{"formula": "hafnium(IV) silicate", "sg": "I41/amd", "case": "oxygen-site nitrogen adjacent to a silicon antisite on the hafnium site (NO–SiHf), charge 0, spin 1/2, about Cs symmetry, nucleus: O with 1 Si at 1.63 Å and 2 Hf at 2.11 to 2.27 Å, 2.92 Å from the atom with the most spin, mean of 2 alike", "xc": "HSE", "isotropic part of the ¹⁷O hyperfine tensor [MHz]": -4.58, "axial component of the ¹⁷O hyperfine tensor, (A∥ − A_iso)/2 [MHz]": -2.58, "Voronoi spin population of the atom [electrons]": 0.014, "local s-channel spin population (PAW-sphere projection) [electrons]": 0.001, "net p-electron spin within the atom's projector augmented-wave sphere [electrons]": 0.011}
{"formula": "protonolysis reaction WOF2I2(g) + HI(g) → WOFI3(g) + HF(g)", "xc": "ωB97M-V//ωB97X-D3(BJ)", "remark": "this method missed its lab check on activation energies", "activation enthalpy at 298 K relative to the separated reactants on the singlet surface [kJ mol⁻¹]": 73.1}